crystal; space group; case; method; strain perpendicular to the (001) plane [%]
tetragonal Sc2ZrIn; P4/mmm, #123; -2% biaxial strain in the (001) plane; r²SCAN; 3.025
tetragonal ordered Hf0.25Zr0.5Ti0.25O2; I-42m, #121; +2% biaxial strain in the (001) plane; HSE; -1.138
Ga2SbS4; I4/m; +0.8% biaxial strain in the (001) plane; r²SCAN; -0.119
tetragonal TiRh2Al3; P4/mmm, #123; +1.5% biaxial strain in the (001) plane; r²SCAN; -1.690
InAlP2; I-42d; +1.5% biaxial strain in the (001) plane; HSE; -1.564
tetragonal ordered In0.5Ga0.5N; I-42d, #122; -0.5% biaxial strain in the (001) plane; r²SCAN; 0.638
tetragonal ordered Mg0.25Cd0.25Zn0.5O; I-4m2, #119; +2% biaxial strain in the (001) plane; r²SCAN; -1.829
HfZrSi2O8; I-4; -2.4% biaxial strain in the (001) plane; r²SCAN; 2.360